BiAg2Ba7 (space group Cmc2_1, No. 36) by r2SCAN+rVV10 => D_calc 4.93 g/cm3, energy relative to the most stable decomposition products 30 meV atom⁻¹, cohesive energy 2.82 eV per atom, DOS at EF 0.66 per eV per atom
Li2Mg2Hf3N6 (space group C2/m) by r²SCAN => D_calc 7.61 g/cm3, energy relative to the most stable decomposition products 123 meV atom⁻¹, cohesive energy 5.62 eV per atom
W3Te2S4 (space group C2, No. 5) by r2SCAN+rVV10 => D_calc 8.21 g/cm3, energy relative to the most stable decomposition products 28 meV atom⁻¹, cohesive energy 5.32 eV per atom
B2 PdLi by r²SCAN => D_calc 7.26 g/cm3, energy relative to the most stable decomposition products 23 meV atom⁻¹, cohesive energy 3.23 eV per atom, DOS at EF 0.28 per eV per atom
AuAgSe (space group C2/m, No. 12) by r²SCAN => D_calc 9.52 g/cm3, energy relative to the most stable decomposition products 8 meV atom⁻¹, cohesive energy 3.06 eV per atom
Bi8Ge3O18 (space group P1, No. 1) by r²SCAN => D_calc 8.27 g/cm3, energy relative to the most stable decomposition products 25 meV atom⁻¹, cohesive energy 4.27 eV per atom
Ca9H18TeO17 (space group Cm, No. 8) by r2SCAN+rVV10 => D_calc 2.43 g/cm3, energy relative to the most stable decomposition products 37 meV atom⁻¹
In4HgAs4Se (space group R3m, No. 160) by r2SCAN+rVV10 => D_calc 6.08 g/cm3, energy relative to the most stable decomposition products 10 meV atom⁻¹, cohesive energy 2.96 eV per atom
Y7H2O7F5 (space group C2/m, No. 12) by r²SCAN => D_calc 5.05 g/cm3, energy relative to the most stable decomposition products 6 meV atom⁻¹, cohesive energy 6.45 eV per atom
BiPbKTeO6 (space group P1, No. 1) by r²SCAN => D_calc 7.08 g/cm3, energy relative to the most stable decomposition products -1 meV atom⁻¹, cohesive energy 3.91 eV per atom
HfO2 (space group Pbcn, No. 60) by r²SCAN => D_calc 9.51 g/cm3, energy relative to the most stable decomposition products 27 meV atom⁻¹, cohesive energy 7.79 eV per atom [experimental value: HfO2 (monoclinic, P21/c): cohesive energy = 7.81 eV per atom (atomization enthalpy at 298 K, thermochemical cycle); HfO2 (tetragonal, P42/nmc): density = 10 g/cm³ (high-temperature form)]
Al2Au2Pr (space group P4/nmm, No. 129) by r²SCAN => D_calc 9.60 g/cm3, energy relative to the most stable decomposition products -52 meV atom⁻¹, DOS at EF 0.47 per eV per atom
Pt3Co2Fe (space group Cmmm, No. 65) by r²SCAN => D_calc 15.45 g/cm3, energy relative to the most stable decomposition products 9 meV atom⁻¹, cohesive energy 5.40 eV per atom, DOS at EF 0.63 per eV per atom
CsHf12Ge12Sb8Te4 (space group Fmmm) by r2SCAN+rVV10 => D_calc 8.53 g/cm3, energy relative to the most stable decomposition products 32 meV atom⁻¹, cohesive energy 5.01 eV per atom, DOS at EF 0.24 per eV per atom
NaCaGd2AlTiO8 (space group P-421m) by r²SCAN => D_calc 5.71 g/cm3, cohesive energy 6.36 eV per atom
CdZn15Ge15Sb32Po (space group P-4) by HSEsol => D_calc 5.73 g/cm3, energy relative to the most stable decomposition products 50 meV atom⁻¹